PBE0-D3(BJ)//ωB97X-D3(BJ) run on the gas-phase dissociative electron attachment e⁻ + 4-MeC6H4NH2 → C6H6N (SMILES Nc1cc[c]cc1) + CH3⁻, parent molecule: 4-methylaniline (remark: not checked against measurements) finished: thermochemical threshold energy at 0 K = 4.43 eV
r2SCAN+rVV10 run on HNMe2 adsorbed on Ru(0001), with a quarter layer of O in hcp hollows (2×2), coverage 0.99 per nm², intact finished: shortest bond from adsorbate N to surface Ru = 2.29 Å, largest change in C-N bond length on adsorption = 0.027 Å, largest change in C-H bond length on adsorption = -0.013 Å
RPBE//r2SCAN+rVV10 run on bare monoclinic HfO2(001), etch step *HfBr2 + HBr(g) → *HfBr2-Br + H (on 1 O) (HBr splitting its H-Br bond; once the site has reacted with 2 HBr), 1.06 nm² cell (remark: not checked against measurements; other bonds change too; the product isn't quite the equation's; the surface is metastable, as it has a lower form) finished: reaction energy (from the separated reactants to the product) = -0.64 eV
DFT (LDA) run on Sr-site-substituted SrTiO3 in the perovskite structure (1 Ba per 4 f.u.), (001) film at 0% biaxial strain, space group Pm, pseudocubic axes a ≤ b, single domain at 0 K and fixed strain (remark: the same calculation in r2SCAN+rVV10 missed its lab check; for one orientation of the dopants; seems to include a switch that may be irreversible; the cell is polar, so this may be a frozen ferroelectric's response; its symmetry isn't settled; omits the quantum motion that keeps real SrTiO3 non-polar) finished: permittivity between fields of ±1 MV/cm (normal to the film) = 236, polarization induced by 1 MV/cm (normal to the film, in the stiffer sense) = 13.74 μC/cm², energy density stored at 1 MV/cm (normal to the film, in the stiffer sense) = 5.06 J/cm³
rev-vdW-DF2//r2SCAN+rVV10 run on a-SiO2 (4.1 OH/nm²), reaction O-H* + RuO4 → O-RuO3(OH)* at a full inhibitor layer of pivalic acid (bound by tBuCOOH + OH* → C5H9O2* + H2O; 2.8 per nm²), 1.45 nm² cell (remark: not checked against measurements; one patch of a glass that a learned potential made; the slab has a lower form) finished: transition-state energy (relative to the separated reactants) = 1.03 eV, activation barrier (from the adsorbed state) = 1.48 eV, shift of the transition-state energy by the inhibitor (inhibited less uninhibited surface, each at its best site) = 0.32 eV, reaction energy (from the separated reactants to the adsorbed products) = 0.76 eV
B2GP-PLYP-D3(BJ)//ωB97X-D3(BJ) run on the gas-phase ion-pair formation e⁻ + Rh(PF3)4 → Rh(PF3)3⁺ + PF3⁻ + e⁻ (remark: not checked against measurements) finished: thermochemical threshold energy at 0 K = 9.24 eV
DFT-r2SCAN run on amorphous-phase In2O3, In atom (with a share of the trapped electrons; neighbours O at 2.10, 2.12, 2.18 and 2.30 Å; nearest metal In at 2.87 Å; 5.38 Å from the defect) at interstitial H (charge -1; as a hydroxyl; nearest metals In at 2.6 Å, In at 2.7 Å, In at 3.0 Å, In at 3.1 Å and In at 3.2 Å) (remark: not checked against measurements; a learned potential made the glass; it may ionize in a larger cell; metals trap two of the electrons, and in HSE06 such forms are almost never as stable as charge +1; includes a lasting rearrangement of the glass; without the cell's charged background, about 0.2 eV higher per unit of positive charge; with the core hole its sign may differ) finished: initial-state In 1s binding-energy shift (relative to its element's mean in the defect-free film) = 0.30 eV, initial-state In 1s binding-energy shift (relative to the same atom without the defect) = -0.09 eV
rev-vdW-DF2//r2SCAN+rVV10 run on native copper oxide modeled as Cu2O(100) with 5.6 bridging OH nm⁻², reaction O-H* + WCl5 → O-WCl4* + HCl, 1.43 nm² cell (remark: not checked against measurements) finished: reaction energy (from the separated reactants to the adsorbed products) = -1.68 eV, reaction energy (from the separated reactants to the separated products) = -1.40 eV, desorption energy of the gaseous product = 0.28 eV
ωB97M-V/C-PCM//B3LYP-D4 run on aqueous cleavage of the Si-O bond of Si(CH3)-O at a corner of the cage Si4O6, whose other corners bear H (a cluster model of a low-k organosilicate) by H3PO4, 3 further explicit waters, etchant at 1 mol/L, associative path (remark: this method missed its lab check; in ωB97M-V/SMD it lies below a neighboring minimum, so is no barrier from that side) finished: Gibbs energy of the first transition state relative to the separated reactants (Si-O forms and H transfer, 25 °C) = 60.6 kJ/mol
r2SCAN+rVV10//rev-vdW-DF2 run on splitting of chemisorbed SiF2CH3 into adsorbed SiFCH3 and a fluorine adatom on Si-terminated TaSi2(10-12) (remark: not checked against measurements) finished: reaction energy (each species adsorbed separately) = 0.38 eV
CCSD(T)//ωB97X-D3(BJ) run on removal of one chlorine atom from an isolated MoF2Cl molecule to leave MoF2 (remark: not checked against measurements) finished: bond dissociation energy at 0 K = 4.12 eV
rev-vdW-DF2 run on Cl-on-S substitutional defect in unsupported monolayer 2H-MoS2 subjected to 2% equibiaxial compression (remark: not checked against measurements) finished: formation energy when neutral (from Cl2 gas and α-S) = 1.16 eV
ωB97X-D3(BJ) run on gaseous WCl5(AsH3)⁺, singlet, cation of: (arsine)pentachlorotungsten finished: zero-point energy = 0.906 eV
r2SCAN+rVV10 run on pyridine adsorbed on bare Si(100), with buckled dimers (p(2×2)), coverage 0.85 per nm², intact finished: deformation energy of the surface = 0.26 eV, deformation energy of the adsorbate = 0.05 eV, interaction energy of the deformed adsorbate and surface = -2.30 eV, nonlocal dispersion term of the adsorption energy = -0.29 eV
HSE06+rVV10 on r2SCAN+rVV10 geometries run on isolated Ga atom on substrate-free 1T-SnS2 single layer with a cross-layer S vacancy pair on nearest-neighbour top and bottom sites, where it lands, in a periodic sheet of 46 atoms (remark: the spin state depends on the k-mesh) finished: highest filled level relative to the vacuum (on the atom's side) = -5.13 eV, lowest empty level relative to the vacuum (on the atom's side) = -4.84 eV
PBE0-D3(BJ)/SMD//B3LYP-D4 run on Si-Ge bond breaking by OH⁻(aq) in SiGe modeled as a Si(GeH3)2(OH)-GeH3 cluster, 3 further explicit waters, etchant at 1 mol/L, associative path (remark: this method missed its lab check; the change with temperature is unreliable; ωB97M-V's barriers for Ge and SiGe are far above those from measured etch rates) finished: log10 of the Eyring rate per bond in s⁻¹ (80 °C, 1 mol/L of etchant) = 2.9
B2GP-PLYP-D3(BJ)//ωB97X-D3(BJ) run on gas-phase dissociative electron attachment e⁻ + Hf(NMe2)(OMe) → Hf(OMe) + NMe2⁻ (remark: not checked against measurements) finished: thermochemical threshold energy at 0 K = 3.53 eV
r2SCAN+rVV10//rev-vdW-DF2 run on CH2CHCH adsorbed on Al-terminated θ-CuAl2(001) (remark: the same calculation in rev-vdW-DF2 missed its lab check) finished: formation energy (against CH4(g) and H2(g)) = 2.75 eV
optB88-vdW//rev-vdW-DF2 run on the reaction TaNBr4* → TaNBr3* + Br* on N-terminated ε-TaN(10-11) (remark: the same calculation in rev-vdW-DF2 missed its lab check) finished: activation barrier from the adsorbed reactant = 0.17 eV
r2SCAN+rVV10 run on a shorted capacitor of tetragonal (P42/nmc) HfO2 (100) between W(110) electrodes, 8 cation planes thick, clamped to the polar phase's lattice, pseudocubic indices, fourfold axis in the plane along the polar phase's long axis, bcc W strained to fit the film, abrupt single-domain model, planes counted from an interface, mean of both sides (remark: not checked against measurements) finished: density of states at the Fermi level in cation plane 1 = 0.175 per eV per cation, density of states at the Fermi level in cation plane 2 = 0.013 per eV per cation, density of states at the Fermi level in cation plane 3 = 0.000795 per eV per cation, density of states at the Fermi level in cation plane 4 = 6.55e-05 per eV per cation
ωB97M-V//ωB97X-D3(BJ) run on gas-phase dissociation SnH2(OH2)⁻ (in loosely held pieces) → SnH(OH2)⁻ (as loosely held pieces) + H (remark: not checked against measurements) finished: dissociation energy at 0 K = 2.69 eV
rev-vdW-DF2 run on reaction Ti(CH3)Cl3* + SiH3* → Ti(CH3)Cl2* + SiH3Cl* on Si-terminated C49-TiSi2(021) (axes a < c < b) (remark: this method puts whole depositions too far uphill; the surface itself rearranges) finished: reaction energy (each species adsorbed separately) = -0.18 eV
harmonic transition-state theory on optB88-vdW//rev-vdW-DF2 run on reaction Mo(cyclo[CCHCHCHCH])(Cp)* → Mo(Cp)* + cyclo[CCHCHCHCH]* on Mo(110) (remark: the same calculation in rev-vdW-DF2 missed its lab check on barriers) finished: log10 of the forward rate constant in s⁻¹ (200 °C) = 2.8, log10 of the forward rate constant in s⁻¹ (300 °C) = 4.5, log10 of the forward rate constant in s⁻¹ (400 °C) = 5.7, log10 of the backward rate constant in s⁻¹ (300 °C, per site at unit coverages) = 7.2
r2SCAN + harmonic transition-state theory run on Pt (platinum) (space group Fm-3m, #225), C diffusing interstitially, under 1 bar each of CH4 and H2, as if the solution stayed dilute and no compound formed (remark: this method missed its lab check on diffusivities; run without spin, though r2SCAN would give the crystal moments) finished: log10 of the permeability in atoms/(m s) (100 °C) = -22.2, log10 of the permeability in atoms/(m s) (400 °C) = 0.1, log10 of the permeability in atoms/(m s) (800 °C) = 10.7